α-cristobalite SiO2(101) with a single-silanol density of 4.9 nm⁻², band of the symmetric Si-O stretch of O bonded to C and Si (mixed with the skeletal bend at Si bonded to C and three O; the higher in wavenumber of 2 such; one mode per cell) at the reacting site after the step O-H* + SiPh(OMe)3 → O-SiPh(OMe)2* + MeOH, supercell cross-section 1.6 nm²
functional: PBEsol
remark: such values missed their lab check in r2SCAN+rVV10; the product may have lower forms
ω_harm: 767 cm^-1

H/Si(110) (H-capped everywhere but the reacting site), band of the Si-H stretch of SiH bonded to three Si (2 modes per cell) at the reacting site before the step SiH2Cl2(g) → SiHCl2* + H* (at two bonded surface atoms (bare Si and bare Si)), supercell cross-section 1.3 nm²
functional: r2SCAN+rVV10
intensity-weighted band centre (harmonic): 2138 cm^-1
anharmonic frequency (Morse estimate): 2058 cm^-1
harmonic wavenumber after deuteration (H → D): 1537 cm^-1